hexagonal ZnMg in P-6m2, +1.5% biaxial strain in the (0001) plane, other dimensions held; PET-MAD-S 1.6 (machine-learned potential); lowest q = 0 optical phonon frequency ν_opt (minus sign if imaginary) 137.3 1/cm
YScN2 in P4/mmm; RPBE; lowest q = 0 optical phonon frequency ν_opt (minus sign if imaginary) -132.7 1/cm